Calculated properties

SiO₂(101) (α-cristobalite, 4.9 single silanols/nm²), band of the rock of CH3 bonded to O (4 modes per cell) at the reacting site after the step O-Hf(OMe)3* → O-HfH(OMe)2* + H2C=O (earlier: Hf(OMe)4 monomer binds at O-H and loses OMe as MeOH), 1.6 nm² per periodic cell | PBEsol (remark: such values missed their lab check in r2SCAN+rVV10; another conformer than in r2SCAN+rVV10; the product may have lower forms) | intensity-weighted mean harmonic frequency 1131 cm-1
bare zinc-blende ZnS(110), N atom (bonded to 2 C, and to Zn of the surface) of intact adsorbed pyridine, surface coverage 0.82 nm⁻² | PBEsol ΔSCF on r²SCAN+rVV10 geometries (remark: its lab check passed, but had no case like this; less sure, as electrons probably drifted into a level that the hole pulls down) | EB(N 1s) (adsorbate-free surface E_vac = 0, calibrated to one experimental line) 405.24 eV
monoclinic HfO2 in P21/c, Tc on Hf's site, charge +2, spin 1/2, about C1 symmetry, nucleus: Hf with 7 O at 2.04 to 2.25 Å, 3.42 Å from the atom with the most spin | PBEsol on HSE06 geometries | site spin magnetisation (Voronoi-cell integration) 0.006 electrons
hydroxylated anatase TiO2(001), with 4.7 terminal OH per nm², O atom (bonded to Mo) of intact adsorbed MoO2Cl2, coverage 0.78 per nm² | PBEsol ΔSCF on r²SCAN+rVV10 geometries (remark: not checked against measurements; the real surface's full reconstruction is left out) | O 1s XPS chemical shift referenced to the O atom bonded to Mo in the free MoO₂Cl₂ molecule -1.36 eV
O vacancy in amorphous In–Sn–Zn–O with a cation ratio In:Sn:Zn of 3:1:2, no. of sampled sites that can trap electrons: 22, Fermi level position: CBM | HSE06 (remark: a learned potential made the glass; not checked against measurements) | fraction of sites where charge state +2 has the lowest formation energy 95 % | fraction of sites where charge state 0 has the lowest formation energy 5 %
heavily Mg-doped 4H-SiC (P6_3mc) with 2.78% substitution on the Si sublattice (1.3×10²¹ cm⁻³), periodic array of neutral dopants, site beside 4 C (quasi-cubic), at the undoped r2SCAN lattice, site symmetry 3m | r2SCAN (remark: not checked against measurements; another form is close in energy, and other methods may prefer it) | mean normal strain (εxx + εyy + εzz)/3 on freeing the cell 0.325 % | fractional change in the c lattice constant if the supercell were relaxed 0.334 % | lattice strain perpendicular to the c axis upon cell relaxation 0.320 % | doping-induced linear strain coefficient β (ε = βN) 2.42 Å3 | calculated strain-only band gap change ΔEg on doping 0.000 eV
cuprite Cu₂O, vacancy on the O sublattice paired with interstitial H (V_O–Hᵢ), charge state -1, C_2v symmetry | r2SCAN | average distance between the defect H and its 2 neighbouring Cu atoms in a supercell of 72 lattice sites sampled at a single k-point 1.691 Å | total spin magnetic moment 0 μ_B
GaMe3 adsorbed on bare rutile GeO2(110), molecularly adsorbed at 0.93 per nm² | r²SCAN+rVV10 (remark: not checked against measurements; depends on the slab's thickness; at best metastable, as a reacted form is lower in r2SCAN+rVV10) | adsorption energy, negative when adsorption is favourable -0.99 eV
Sc-doped GaAs (F-43m, 6.25% of Ga sites substituted, 1.4×10²¹ cm⁻³), non-SOC calculation, ordered array of neutral impurities, host at its undoped r2SCAN lattice constants | LAK on r²SCAN geometries (remark: not checked against measurements) | Ω_cell × rms electron–dopant matrix element Mkk′ for k and k′ 1.11 Å⁻¹ apart at 0.41 eV from the band edge 70 eV Å³
surface reaction N₂H₄(ad) → NH₂NH(ad) + H(ad) on ethylbenzene-modified Mo(321) (1.2 molecules nm⁻²), 1.67 nm² cell, PhEt: ethylbenzene | harmonic transition-state theory on r²SCAN+rVV10//rev-vdW-DF2 (remark: the same calculation in rev-vdW-DF2 missed its lab check on clean surfaces' barriers) | log10 of the rate constant of the forward reaction in s⁻¹ at 200 °C 9.2 | log10 of the rate constant of the forward reaction in s⁻¹ at 300 °C 9.9 | log10 of the rate constant of the forward reaction in s⁻¹ at 400 °C 10.4 | 300 °C reverse rate constant per site at unit coverages, log10(k/s⁻¹) -3.0
cubic Ta in #229, substitutional Zr (Ta site) at the 1/2⟨111⟩ dislocation of edge character, b = 1/2⟨111⟩, ξ ∥ ⟨112⟩, (110) glide plane, defect repeated periodically every 8.0 Å along the line | r²SCAN on PBEsol geometries (remark: this method missed its lab check) | defect–dislocation binding energy, positive for attraction 0.64 eV
amorphous Ga-Zn oxide (Ga:Zn = 1:5), Zn atom (neighbours O at 1.90, 1.92, 2.00 and 2.19 Å; nearest metal Ga at 3.06 Å; 2.63 Å from the defect) at interstitial H (charge +1; as a hydroxyl; nearest metals Zn at 2.4 Å, Ga at 2.5 Å, Zn at 2.6 Å, Ga at 2.6 Å and Zn at 2.8 Å) | LAK ΔSCF on r²SCAN geometries (remark: not checked against measurements; a learned potential made the glass; without the cell's charged background, about 0.2 eV higher per unit of positive charge) | Zn 2p core-level shift (CLS) from the mean Zn binding energy in the pristine film 0.48 eV
sinoite (Si₂N₂O), O on the N site (O_N), total spin moment of 0 μB in the +1 charge state and 1 μB in the 0 charge state | r²SCAN + one-dimensional multiphonon theory with HSE06 coupling (remark: one charge is never the lowest (negative U); one vibration describes it poorly; such values missed their lab check badly, and real capture can be far faster) | hole capture cross-section σp at room temperature via direct multiphonon emission, defect charge q = 0 before capture 5.1e-19 cm²
zircon (ZrSiO₄), P on the Si site paired with a vacancy on the O sublattice (P_Si–V_O), charge 0, spin 1/2, about Cs symmetry, nucleus: Si with 4 O at 1.62 to 1.63 Å, 7.3 Å from the atom with the most spin | PBEsol on HSE06 geometries (remark: the isotropic part lacks core polarization) | Si-29 contact hyperfine constant -10.4 MHz | A_dip(²⁹Si) (A∥ = A_iso + 2A_dip) -0.59 MHz
hexagonal Ru in #194, substitutional-interstitial Si-O pair (Si on the Ru site), 96-site cell, d_pair = 2.94 Å, 3 host neighbors in common, CN(O–Ru) = 4 | PBEsol on rescaled r²SCAN geometries (remark: not checked against measurements) | binding energy Eb (positive values indicate an attractive interaction) -0.202 eV
bare Ge(100) slab with p(2×2) dimer buckling, C atom (in C2H5; bonded to 3 H and C; one of 2 alike) of the adsorbed product of the step ZnEt* → Zn* + Et* (earlier: ZnEt2 dissociates at its bond to Et), surface coverage 0.78 nm⁻² | HSE06 ΔSCF on r²SCAN+rVV10 geometries (remark: its lab check passed, but had no case like this; the product may have lower forms) | EB(C 1s) (adsorbate-free surface E_vac = 0, calibrated to one experimental line) 289.51 eV